Simulation summary

Formula	Space group	Case	Theory	WGP ER (λ = 248 nm) [dB]	Transmittance of the wire-grid polariser at a wavelength of 248 nm [%]
PtO2	R-3m	-	Meep, on r2SCAN+D4 with the gap of HSE06	35.0	43
Han purple (BaCuSi2O6)	I4/mmm	-	Meep, on r2SCAN+U with the gap of HSE06	2.7	85
La3RuN5	I4/mcm	-	Meep, on r2SCAN+rVV10	39.3	43
Ni3N	R-3c	gap: HSE06, wavelength: 248, period: 100, width: 30, height: 150	Meep, on PBEsol	23.3	46
Tl2Nb2O7	I2_12_12_1	gap: HSE06, wavelength: 248, period: 100, width: 30, height: 150	Meep, on r2SCAN with the gap of HSE06	41.6	35
BiBr3	R-3c	-	Meep, on r2SCAN with the gap of HSE06	29.4	45
Rb2NaIn3Te6	P-3m1	-	Meep, on r2SCAN+rVV10 with the gap of HSE06	37.4	43
Hf2Zr2Al3C6	P63/mmc	-	Meep, on r2SCAN	53.4	42
KNbS2	P6_3/mmc	-	Meep, on r2SCAN with the gap of HSE06	42.1	38
Ca3Y3Bi2Se4	P-3m1	-	Meep, on r2SCAN	36.5	44
delafossite CuRhO2	R-3m	-	Meep, on r2SCAN with the gap of HSE06	46.5	39
Pb4Zr3TiO12	I4mm	-	Meep, on r2SCAN with the gap of HSE06	13.5	52
Bi4O4TeCl2	I4/mmm	gap: HSE06, wavelength: 248, period: 100, width: 30, height: 150	Meep, on r2SCAN with the gap of HSE06	37.6	43
Cu4Si2SeS5	P1	gap: own, wavelength: 248, period: 100, width: 30, height: 150	Meep, on r2SCAN	27.4	46
Mo2IrB3	Cmcm	gap: HSE06, wavelength: 248, period: 100, width: 30, height: 150	Meep, on r2SCAN+rVV10	39.9	41
PuO3	C2/c	-	Meep, on r2SCAN with the gap of HSE06	15.4	59
SrBi4Ta2O11Te	Pmc2_1	gap: HSE06, wavelength: 248, period: 100, width: 30, height: 180	Meep, on r2SCAN with the gap of HSE06	61.4	34
PbO	R3	-	Meep, on r2SCAN with the gap of HSE06	36.3	44
Ta5C4S2	R-3m	-	Meep, on r2SCAN+D4	41.3	42
Cu3Co2RhO6	C2/m	-	Meep, on r2SCAN+U with the gap of HSE06	29.7	40
Bi2Rh2O7	Fd-3m	gap: HSE06, wavelength: 248, period: 100, width: 30, height: 150	Meep, on r2SCAN	44.5	40
Nb3MoO8	Cm	-	Meep, on r2SCAN+U with the gap of HSE06	3.8	86
Y2Bi12O14(TeO3)4Te2S	Fmm2	-	Meep, on r2SCAN+rVV10 with the gap of HSE06	52.2	41
PbPtO2	Imma	-	Meep, on r2SCAN with the gap of HSE06	39.3	43